DFT results

A P atom occupying an O lattice site (PO) in corundum-type Ga$_{2}$O$_{3}$ (charge state +5, P relaxed off-center, resembling an interstitial–vacancy pair) was studied in DFT (PBEsol), where its on-site IFC of P (softest axis) equals 5.0 eV/Å², its intermediate principal value of the onsite force-constant tensor Φ$_{ii}$ of the phosphorus atom equals 33.4 eV/Å² and its on-site spring constant k$_{max}$ of phosphorus in the direction of greatest stiffness equals 45.7 eV/Å².